Relaxed structures from a DFT study of interstitial Ti in Zn2SnO4 (P4122)

They can include metastable forms and reference structures, such as a clean host or a free molecule. Learned potentials proposed many of the starting structures, and made any amorphous part.

A periodic cell (O64Sn16TiZn32, charge +2), relaxed in HSE06 with forces of up to 0.12 eV/Å left:
113
Lattice="6.133 6.133 -8.6148 6.133 -6.133 -8.6148 -6.133 6.133 -8.6148" pbc="T T T"
O 6.078 4.596 -23.654
Zn 4.744 6.151 -23.699
O 4.53 3.219 -21.638
Zn 6.18 4.781 -21.604
O 4.563 6.068 -21.579
O 7.761 3.207 -21.488
O 2.859 4.588 -19.545
O 6.302 4.588 -19.544
Sn 7.608 3.053 -19.444
O 2.9 1.624 -19.298
O 6.197 1.607 -19.335
O 9.064 1.581 -19.293
Sn 1.511 9.187 -19.285
O 2.967 7.733 -19.249
Zn 4.593 4.61 -18.804
O 7.695 2.916 -17.36
O 1.589 0.115 -17.27
O 7.718 0.068 -17.307
O 4.567 0.163 -17.272
O 1.555 2.968 -17.317
O 4.426 3.188 -17.323
O 4.528 6.092 -17.344
O 1.577 6.213 -17.285
O 1.644 9.069 -17.255
O 10.689 0.095 -17.171
Zn -0.007 1.393 -17.212
Zn 6.183 1.393 -17.231
Sn 9.196 1.442 -17.236
Sn 3.048 1.512 -17.234
Zn 0.007 7.516 -17.198
Sn 3.077 7.556 -17.173
Zn 1.356 4.614 -16.188
Ti 4.499 4.595 -16.111
O 6.131 4.865 -15.423
Zn 4.735 -0.218 -15.282
O 3.136 1.388 -15.178
O 9.331 1.592 -15.174
O 3.245 7.716 -15.156
O 6.191 1.254 -15.12
O -0.103 1.602 -15.124
Sn -1.479 3.077 -15.059
Zn -1.406 6.165 -15.065
O -0.055 7.713 -15.126
Sn -1.392 9.224 -15.084
O -0.145 4.585 -14.984
O 3.025 4.784 -15.026
Sn 4.755 2.512 -14.576
Zn 5.878 6.286 -14.171
Zn 1.495 1.54 -13.997
Zn 7.775 1.519 -13.968
Zn 1.591 7.696 -14.029
O 4.572 -2.945 -13.008
Sn 9.187 -1.413 -12.978
Zn 6.132 -1.337 -12.955
O 4.572 -0.029 -12.984
O -1.684 3.221 -13.011
O -1.672 6.082 -12.971
Sn 3.099 -1.428 -12.943
O 1.607 -0.065 -12.891
O 1.571 3.223 -12.866
Sn 2.992 4.731 -12.944
Zn -0.076 4.788 -12.897
O 1.533 6.095 -12.86
O 7.706 -2.881 -12.824
O 7.71 -0.056 -12.85
O 7.596 3.227 -12.795
O 4.611 5.958 -12.78
O 4.442 3.129 -12.655
Zn 5.944 4.427 -12.471
Zn -1.549 1.581 -11.85
Zn -1.56 7.699 -11.842
Zn 4.587 1.386 -11.611
O 2.958 -1.595 -10.883
O -3.232 4.59 -10.885
O 2.884 4.587 -10.867
Sn 7.537 -3.043 -10.773
O 6.186 -1.552 -10.826
Zn 1.437 0.038 -10.813
Zn 7.531 0.005 -10.761
Sn 1.435 3.085 -10.788
O 0.042 4.563 -10.842
Zn 1.36 6.135 -10.762
O 6.206 -4.557 -10.706
O 0.077 1.586 -10.739
O 2.902 1.583 -10.66
O 6.259 1.576 -10.651
O 6.259 4.547 -10.581
Zn 4.575 -1.547 -9.689
Zn -1.563 4.572 -9.72
Zn 4.499 4.591 -9.638
O 1.587 0.121 -8.727
O 1.597 2.956 -8.732
O 4.548 0.087 -8.571
Zn 0.015 1.396 -8.637
Sn 3.07 1.479 -8.618
O 4.518 -3.182 -8.509
O -1.542 2.879 -8.523
O 4.555 2.94 -8.519
Zn 1.729 -1.533 -7.721
Zn 1.553 4.582 -7.564
Zn -4.555 4.62 -7.541
O 3.27 1.595 -6.565
O 0.119 1.698 -6.533
O 3.159 -1.581 -6.378
Sn -1.425 3.001 -6.442
O -2.89 4.519 -6.388
O -0.057 4.491 -6.424
O 3.212 4.548 -6.397
Zn 1.792 1.731 -5.351
Sn 2.968 -1.418 -4.34
O 1.431 -0.051 -4.34
Zn -1.568 1.615 -3.149
Zn 1.389 0.02 -2.103

A periodic cell (O64Sn16TiZn32, charge +3, net moment 1 μB), relaxed in HSE06 with forces of up to 0.16 eV/Å left:
113
Lattice="6.133 6.133 -8.6148 6.133 -6.133 -8.6148 -6.133 6.133 -8.6148" pbc="T T T"
O 6.095 4.615 -23.667
Zn 4.731 6.158 -23.732
O 4.542 3.244 -21.645
Zn 6.176 4.816 -21.619
O 4.566 6.097 -21.595
O 7.793 3.27 -21.537
O 6.3 4.607 -19.55
Sn 7.643 3.096 -19.498
O 2.884 4.604 -19.538
O 6.212 1.659 -19.391
O 2.894 1.65 -19.32
O 9.063 1.61 -19.329
Sn 1.535 9.194 -19.257
O 2.994 7.716 -19.199
Zn 4.607 4.558 -18.781
O 4.547 0.179 -17.418
O 7.7 2.963 -17.409
O 1.558 0.111 -17.311
O 7.674 0.103 -17.328
Sn 3.008 1.503 -17.262
Sn 9.174 1.457 -17.268
Zn 6.144 1.55 -17.311
O 1.553 2.987 -17.346
O 10.666 0.105 -17.2
O 4.488 3.094 -17.246
O 4.531 5.983 -17.21
O 1.603 6.196 -17.237
Zn 0.023 7.495 -17.153
O 1.676 9.076 -17.227
Sn 3.088 7.545 -17.125
Zn 1.369 4.581 -16.166
Ti 4.514 4.513 -16.082
Zn 4.986 -0.393 -15.666
O 6.168 1.254 -15.242
O 2.966 1.455 -15.226
O -0.151 1.614 -15.163
O 9.297 1.612 -15.21
O 6.061 4.574 -15.209
Sn -1.514 3.092 -15.089
O -0.053 7.72 -15.116
O 3.252 7.704 -15.112
Sn -1.378 9.242 -15.088
O 9.374 -1.553 -15.021
O 3.347 -1.534 -15.045
O -0.152 4.583 -14.994
O 3.088 4.568 -14.988
Zn -1.4 6.173 -15.044
Sn 4.603 1.943 -14.22
Zn 5.898 6.224 -14.183
Zn 7.758 1.539 -14.011
Zn 1.377 1.598 -13.993
Zn 1.58 7.715 -14.009
O 4.594 -2.838 -12.996
Sn 9.2 -1.39 -12.984
Sn 3.106 -1.333 -13.001
Zn 6.152 -1.306 -12.961
O 4.563 0.211 -12.985
O -1.68 3.218 -13.026
O -1.669 6.076 -12.968
O 1.6 -0.012 -12.906
O 7.708 -0.031 -12.866
Sn 3.003 4.738 -12.908
Zn -0.07 4.773 -12.911
O 1.537 6.093 -12.879
O 7.72 -2.855 -12.833
O 1.555 3.234 -12.838
O 7.62 3.193 -12.774
O 4.613 5.975 -12.786
O 4.423 3.171 -12.615
Zn 5.976 4.379 -12.523
Zn -1.551 1.587 -11.851
Zn -1.567 7.709 -11.864
Zn 4.597 1.471 -11.37
O 2.976 -1.52 -10.942
O 6.189 -1.51 -10.856
O -3.235 4.589 -10.89
Sn 7.532 -3.021 -10.792
Zn 1.422 0.046 -10.795
Sn 1.421 3.094 -10.766
O 0.036 4.565 -10.848
O 2.865 4.596 -10.841
Zn 1.326 6.156 -10.769
O 6.2 -4.53 -10.732
Zn 7.574 0.007 -10.744
O 0.063 1.588 -10.709
O 2.865 1.572 -10.61
O 6.306 1.568 -10.589
O 6.256 4.529 -10.613
Zn -1.582 4.534 -9.796
Zn 4.574 -1.533 -9.706
Zn 4.511 4.593 -9.648
O 1.544 0.105 -8.657
O 1.585 2.955 -8.709
Zn 6.099 -4.727 -8.628
O 4.54 0.094 -8.574
Zn 0.025 1.433 -8.619
Sn 3.044 1.466 -8.561
O 4.503 -3.165 -8.542
O -1.521 2.855 -8.495
O 4.54 2.935 -8.519
Zn 1.673 -1.558 -7.673
Zn 1.641 4.604 -7.601
Zn -4.536 4.644 -7.545
O 0.113 1.647 -6.505
O 3.277 1.608 -6.532
O 3.139 -1.567 -6.378
Sn -1.41 2.97 -6.405
O 0.035 4.422 -6.408
Zn 1.793 1.73 -5.324
Sn 2.972 -1.428 -4.34
O 1.435 -0.061 -4.344
Zn -1.567 1.628 -3.171
Zn 1.349 0.026 -2.137

A periodic cell (O64Sn16TiZn32, charge +4), relaxed in DD-RSH-CAM:
113
Lattice="6.133 6.133 -8.6148 6.133 -6.133 -8.6148 -6.133 6.133 -8.6148" pbc="T T T"
Zn 4.763 6.133 -23.726
O 4.553 3.288 -21.681
O 4.549 6.021 -21.673
Zn 6.145 4.747 -21.58
O 7.691 3.219 -21.397
Zn 4.573 7.579 -20.629
O 2.941 4.564 -19.498
Sn 7.57 3.129 -19.37
O 6.2 4.584 -19.423
O 2.989 1.61 -19.22
O 6.161 1.599 -19.165
O 9.005 1.621 -19.225
O 3.09 7.857 -19.211
Zn 4.575 4.64 -18.294
O 1.627 0.131 -17.264
O 4.687 0.319 -17.268
O 7.597 2.907 -17.286
O 1.609 3.001 -17.314
O 1.555 6.22 -17.286
O 1.615 9.048 -17.298
O 10.662 0.123 -17.178
O 7.575 0.232 -17.183
Zn 0.004 1.423 -17.206
Sn 9.234 1.508 -17.204
Sn 3.023 1.554 -17.162
Ti 6.17 1.467 -17.129
O 4.645 2.933 -17.078
O 4.544 6.181 -17.091
Sn 3.044 7.523 -17.123
Zn 1.534 4.632 -16.117
O 6.077 1.615 -15.229
O 9.321 1.657 -15.175
Zn -1.401 6.151 -15.183
O -0.081 1.62 -15.126
O 3.255 1.604 -15.145
Sn -1.44 3.104 -15.061
O -0.12 7.711 -15.099
O 3.189 7.724 -15.092
Sn -1.453 9.226 -15.11
O -0.083 10.699 -15.064
O 9.304 -1.587 -14.996
O 5.997 -1.53 -14.994
Zn 4.659 0 -14.966
Sn 4.667 3.136 -15.009
O -0.109 4.613 -14.991
Zn 4.747 6.166 -14.984
O 3.207 -1.556 -14.939
O 3.186 4.556 -14.93
O 6.06 4.567 -14.948
Zn 1.535 1.573 -13.956
Zn 1.52 7.708 -13.982
Zn 7.735 1.577 -13.941
O 4.515 -2.896 -12.97
Sn 9.166 -1.426 -12.951
O -1.584 3.231 -13.01
O 4.544 3.218 -12.98
Zn 0.04 4.754 -12.96
Sn 3.046 -1.419 -12.882
Zn 6.112 -1.371 -12.884
O 4.537 -0.056 -12.929
O 7.707 -0.05 -12.852
Sn 3.073 4.715 -12.887
O 4.56 6.057 -12.897
O 7.742 -2.924 -12.797
O 1.555 -0.056 -12.831
O 1.593 3.244 -12.78
O 7.752 3.218 -12.767
Zn 6.138 4.755 -12.85
O 1.571 6.073 -12.826
O -1.565 6.052 -12.58
Zn -1.598 7.939 -11.909
Zn 4.593 1.561 -11.792
Sn 7.586 -3.023 -10.758
O 2.905 -1.576 -10.835
O 6.216 -1.563 -10.816
O -3.04 4.487 -10.834
O 0.048 4.572 -10.763
O 2.909 4.602 -10.821
O 6.277 4.57 -10.759
Zn 1.504 6.179 -10.806
O 6.225 -4.506 -10.668
Zn 1.359 0.039 -10.749
Zn 7.504 -0.01 -10.748
O 2.891 1.599 -10.653
O 6.264 1.589 -10.709
O -0.036 1.748 -10.698
Sn 1.494 3.096 -10.739
Sn 7.61 3.069 -10.717
Zn -1.524 5.817 -10.515
Zn -1.461 3.286 -10.232
Zn 4.586 -1.51 -9.703
Zn 4.61 4.597 -9.663
O 1.557 0.106 -8.66
O 1.578 2.948 -8.7
O 4.544 0.123 -8.599
Zn 6.125 1.431 -8.619
Sn 3.051 1.467 -8.602
O 4.513 -3.145 -8.491
Zn 0.003 1.352 -8.478
O 4.53 2.938 -8.528
O -1.573 2.795 -8.399
Zn 1.529 -1.474 -7.476
Zn 1.494 4.531 -7.472
Zn -4.558 4.59 -7.541
O 3.218 1.583 -6.546
O -0.085 1.597 -6.416
Sn -1.463 3.074 -6.39
O 3.231 -1.509 -6.323
Zn 1.565 1.554 -5.34
Sn 3.058 -1.434 -4.298
O 1.602 -0.073 -4.173
Zn -1.538 1.588 -3.206
Zn 1.336 0.052 -2.115

A periodic cell (O64Sn16TiZn32, charge +2), relaxed in DD-RSH-CAM with forces of up to 0.16 eV/Å left:
113
Lattice="6.133 6.133 -8.6148 6.133 -6.133 -8.6148 -6.133 6.133 -8.6148" pbc="T T T"
O 6.061 4.587 -23.652
Zn 4.735 6.15 -23.698
O 4.523 3.216 -21.65
Zn 6.181 4.767 -21.602
O 4.557 6.05 -21.576
O 7.768 3.206 -21.474
O 2.861 4.579 -19.557
O 6.312 4.581 -19.545
Sn 7.615 3.055 -19.44
O 2.901 1.63 -19.287
O 6.217 1.609 -19.337
O 9.065 1.592 -19.281
Sn 1.517 9.186 -19.288
O 2.966 7.738 -19.239
Zn 4.596 4.62 -18.804
O 7.704 2.917 -17.368
O 1.593 0.13 -17.268
O 7.729 0.081 -17.307
O 4.56 0.182 -17.268
O 1.56 2.967 -17.325
O 4.405 3.209 -17.318
O 4.507 6.088 -17.33
O 1.578 6.23 -17.284
O 1.651 9.07 -17.27
O 10.685 0.112 -17.171
Zn -0.007 1.405 -17.209
Zn 6.191 1.388 -17.236
Sn 3.045 1.52 -17.236
Sn 9.198 1.451 -17.236
Zn 0.008 7.53 -17.201
Sn 3.074 7.564 -17.176
Zn 1.348 4.625 -16.186
Ti 4.485 4.599 -16.106
O 6.11 4.893 -15.44
Zn 4.723 -0.216 -15.276
O 3.145 1.399 -15.188
O 9.331 1.596 -15.184
O 3.229 7.744 -15.173
O 6.171 1.256 -15.11
O -0.119 1.607 -15.119
Sn -1.489 3.077 -15.059
Zn -1.42 6.165 -15.067
O -0.073 7.719 -15.127
Sn -1.403 9.223 -15.085
O -0.165 4.581 -14.987
O 3.024 4.786 -15.019
Sn 4.748 2.509 -14.58
Zn 5.881 6.29 -14.165
Zn 1.491 1.529 -13.998
Zn 7.772 1.501 -13.971
Zn 1.581 7.692 -14.028
O 4.563 -2.947 -13.019
Zn 6.133 -1.354 -12.954
Sn 9.188 -1.425 -12.975
O 4.564 -0.053 -12.974
O -1.689 3.221 -13.022
O -1.679 6.066 -12.972
Sn 3.097 -1.439 -12.941
O 1.612 -0.083 -12.894
O 7.716 -0.077 -12.854
O 1.584 3.222 -12.857
Sn 2.996 4.722 -12.939
Zn -0.073 4.779 -12.9
O 1.544 6.078 -12.862
O 7.717 -2.885 -12.814
O 7.609 3.224 -12.781
O 4.612 5.936 -12.78
O 4.448 3.121 -12.674
Zn 5.95 4.419 -12.468
Zn -1.544 1.576 -11.849
Zn -1.552 7.691 -11.841
Zn 4.591 1.389 -11.613
O 2.956 -1.601 -10.891
O -3.234 4.583 -10.897
O 2.887 4.577 -10.877
Sn 7.55 -3.044 -10.773
O 6.204 -1.562 -10.822
Zn 1.445 0.037 -10.815
Zn 7.54 0.003 -10.762
Sn 1.446 3.084 -10.788
O 0.061 4.557 -10.843
Zn 1.379 6.134 -10.765
O 6.223 -4.549 -10.705
O 0.094 1.593 -10.74
O 2.905 1.59 -10.653
O 6.274 1.58 -10.653
O 6.273 4.539 -10.587
Zn 4.579 -1.543 -9.691
Zn -1.555 4.579 -9.727
Zn 4.513 4.597 -9.635
O 1.596 0.138 -8.728
O 1.606 2.956 -8.743
O 4.543 0.105 -8.576
Zn 0.019 1.406 -8.633
Sn 3.072 1.489 -8.622
O 4.511 -3.182 -8.497
O -1.545 2.869 -8.515
O 4.548 2.942 -8.509
Zn 1.716 -1.521 -7.718
Zn 1.548 4.585 -7.562
Zn -4.562 4.621 -7.538
O 3.267 1.604 -6.578
O 0.1 1.709 -6.519
O 3.156 -1.589 -6.368
Sn -1.436 3.007 -6.445
O -2.889 4.518 -6.377
O -0.076 4.489 -6.431
O 3.213 4.541 -6.384
Zn 1.787 1.732 -5.359
Sn 2.969 -1.427 -4.34
O 1.432 -0.071 -4.348
Zn -1.563 1.608 -3.142
Zn 1.396 0.018 -2.096

A periodic cell (O64Sn16TiZn32, charge +3, net moment 1 μB), relaxed in DD-RSH-CAM:
113
Lattice="6.133 6.133 -8.6148 6.133 -6.133 -8.6148 -6.133 6.133 -8.6148" pbc="T T T"
Zn 4.77 6.133 -23.725
O 4.55 3.281 -21.677
O 4.557 6.012 -21.665
Zn 6.15 4.736 -21.569
O 7.7 3.227 -21.401
Zn 4.576 7.576 -20.63
O 2.934 4.57 -19.502
Sn 7.592 3.127 -19.367
O 6.207 4.579 -19.415
O 2.959 1.622 -19.234
O 6.164 1.609 -19.21
O 9.032 1.631 -19.241
O 3.088 7.852 -19.21
Zn 4.569 4.627 -18.286
O 1.585 0.133 -17.268
O 4.584 0.275 -17.253
O 1.582 2.996 -17.314
O 7.695 2.954 -17.295
O 1.553 6.215 -17.283
O 1.609 9.045 -17.299
O 10.686 0.123 -17.173
O 7.666 0.181 -17.221
Zn -0.008 1.442 -17.21
Sn 3.007 1.542 -17.16
Sn 9.227 1.494 -17.196
Ti 6.145 1.54 -17.149
O 4.565 2.969 -17.071
O 4.541 6.184 -17.096
Sn 3.04 7.523 -17.123
Zn 1.535 4.619 -16.112
O 6.061 1.621 -15.164
O 9.333 1.652 -15.155
Zn -1.399 6.144 -15.181
O -0.081 1.619 -15.107
O 3.222 1.616 -15.132
Sn -1.442 3.096 -15.054
O -0.117 7.704 -15.091
O 3.187 7.724 -15.093
Sn -1.451 9.221 -15.104
O -0.078 10.691 -15.057
O 6.014 -1.541 -15.007
Zn 4.688 0.004 -15.036
Sn 4.66 3.122 -15.004
O -0.108 4.61 -14.978
O 6.056 4.566 -14.955
Zn 4.745 6.156 -14.988
O 3.207 -1.559 -14.95
O 3.181 4.565 -14.92
Zn 1.541 1.577 -13.955
Zn 7.704 1.58 -13.959
Zn 1.524 7.704 -13.963
O 4.52 -2.89 -12.982
Sn 9.166 -1.428 -12.956
O 4.541 -0.052 -12.955
O -1.585 3.229 -13
O 4.54 3.226 -12.97
Sn 3.053 -1.411 -12.896
Zn 6.114 -1.361 -12.904
O 7.712 -0.049 -12.851
Sn -3.075 4.701 -12.904
Sn 3.073 4.72 -12.878
Zn 0.039 4.762 -12.941
Zn 6.137 4.752 -12.86
O 4.562 6.06 -12.899
O 7.737 -2.919 -12.804
O 1.554 -0.055 -12.83
O 1.591 3.247 -12.774
O 7.75 3.22 -12.765
O 1.572 6.075 -12.796
O -1.568 6.044 -12.56
Zn -1.587 7.936 -11.887
Zn 4.594 1.557 -11.809
Sn 7.582 -3.026 -10.761
O 2.92 -1.561 -10.848
O 6.214 -1.561 -10.824
Zn 7.503 -0.013 -10.753
O -3.052 4.479 -10.831
O 0.042 4.551 -10.759
O 2.921 4.587 -10.818
O 6.274 4.567 -10.763
O 6.215 -4.501 -10.686
Zn 1.366 0.029 -10.747
O 2.898 1.593 -10.653
O 6.263 1.585 -10.711
O -0.032 1.735 -10.698
Sn 1.496 3.089 -10.738
Sn 7.608 3.068 -10.719
Zn 1.509 6.175 -10.74
Zn -1.518 5.813 -10.473
Zn -1.467 3.284 -10.236
Zn 4.586 -1.525 -9.701
Zn 4.613 4.604 -9.657
O 1.561 0.107 -8.657
O 1.584 2.94 -8.702
O 4.547 0.117 -8.597
Zn 6.125 1.428 -8.619
Sn 3.055 1.465 -8.6
O 4.534 -3.156 -8.484
Zn 0.005 1.348 -8.48
O 4.537 2.934 -8.524
O -1.574 2.789 -8.403
Zn 1.537 -1.497 -7.49
Zn -4.558 4.599 -7.546
Zn 1.51 4.595 -7.523
O 3.221 1.577 -6.544
O -0.088 1.59 -6.419
Sn -1.457 3.078 -6.398
O 3.183 4.542 -6.382
O 3.238 -1.506 -6.313
Zn 1.562 1.558 -5.342
O 1.598 -0.073 -4.178
Zn -1.55 1.595 -3.209
Zn 1.325 0.059 -2.116

A periodic cell (O64Sn16TiZn32, charge +3, net moment 1 μB), relaxed in DD-RSH-CAM with forces of up to 0.21 eV/Å left:
113
Lattice="6.133 6.133 -8.6148 6.133 -6.133 -8.6148 -6.133 6.133 -8.6148" pbc="T T T"
O 6.076 4.606 -23.668
Zn 4.72 6.155 -23.732
O 4.532 3.242 -21.658
Zn 6.177 4.797 -21.617
O 4.561 6.076 -21.594
O 7.797 3.268 -21.518
O 2.882 4.592 -19.551
Sn 7.649 3.096 -19.49
O 6.311 4.599 -19.549
O 6.231 1.661 -19.391
O 9.068 1.625 -19.315
O 2.898 1.659 -19.309
Sn 1.543 9.187 -19.261
O 2.99 7.717 -19.196
Zn 4.607 4.565 -18.78
O 4.543 0.191 -17.403
O 1.563 2.984 -17.355
O 7.708 2.963 -17.414
O 1.567 0.128 -17.312
O 7.688 0.121 -17.328
Sn 3.016 1.512 -17.265
Zn 6.153 1.532 -17.308
Sn 9.18 1.47 -17.269
O 10.663 0.126 -17.2
O 4.478 3.104 -17.239
O 4.505 5.972 -17.207
O 1.598 6.212 -17.237
Zn 0.023 7.513 -17.157
O 1.683 9.073 -17.244
Sn 3.083 7.543 -17.134
Zn 1.362 4.591 -16.166
Ti 4.504 4.512 -16.066
Zn 4.928 -0.381 -15.627
O 6.149 1.246 -15.224
O 2.973 1.433 -15.237
O -0.166 1.618 -15.162
O 9.299 1.618 -15.22
O 6.06 4.608 -15.228
Sn -1.518 3.091 -15.086
O -0.071 7.727 -15.115
O 3.236 7.735 -15.13
Sn -1.388 9.24 -15.09
O 9.369 -1.565 -15.008
O 3.331 -1.548 -15.026
O -0.17 4.578 -14.995
O 3.08 4.571 -14.974
Zn -1.413 6.175 -15.046
Sn 4.593 1.962 -14.23
Zn 5.903 6.228 -14.172
Zn 7.76 1.519 -14.01
Zn 1.375 1.581 -13.997
Zn 1.57 7.711 -14.007
O 4.586 -2.828 -13.009
Sn 9.202 -1.399 -12.98
Sn 3.101 -1.342 -12.995
Zn 6.158 -1.332 -12.968
O 4.541 0.22 -13.008
O -1.688 3.218 -13.036
O -1.674 6.058 -12.968
O 7.712 -0.056 -12.87
O 1.602 -0.033 -12.907
Sn 3.005 4.732 -12.912
Zn -0.065 4.763 -12.915
O 1.547 6.078 -12.876
O 7.731 -2.859 -12.823
O 1.573 3.228 -12.83
O 7.631 3.194 -12.761
O 4.615 5.95 -12.78
O 4.428 3.162 -12.623
Zn 5.982 4.376 -12.518
Zn -1.546 1.58 -11.852
Zn -1.556 7.701 -11.865
Zn 4.6 1.473 -11.385
O 2.976 -1.524 -10.946
O 6.206 -1.522 -10.855
O -3.233 4.577 -10.9
O 0.055 4.561 -10.851
O 2.871 4.585 -10.855
Sn 7.544 -3.024 -10.79
Zn 1.43 0.048 -10.796
Sn 1.431 3.095 -10.771
Zn 1.35 6.155 -10.773
O 6.216 -4.524 -10.733
Zn 7.578 0.007 -10.745
O 0.081 1.596 -10.711
O 2.869 1.586 -10.603
O 6.316 1.575 -10.593
O 6.273 4.519 -10.615
Zn -1.572 4.555 -9.804
Zn 4.581 -1.528 -9.703
Zn 4.524 4.603 -9.642
O 1.554 0.129 -8.66
O 1.596 2.957 -8.723
Zn 6.103 -4.713 -8.626
O 4.537 0.114 -8.576
Zn 0.037 1.456 -8.613
Sn 3.051 1.476 -8.57
O 4.498 -3.165 -8.527
O -1.529 2.835 -8.482
O 4.533 2.94 -8.51
Zn 1.674 -1.544 -7.675
Zn -4.551 4.643 -7.552
Zn 1.624 4.61 -7.596
O 3.274 1.618 -6.549
O 0.094 1.663 -6.489
O 3.143 -1.578 -6.367
Sn -1.423 2.979 -6.408
O 0.005 4.425 -6.422
Zn 1.788 1.732 -5.334
Sn 2.974 -1.436 -4.338
O 1.438 -0.081 -4.348
Zn -1.562 1.623 -3.163
Zn 1.36 0.023 -2.13
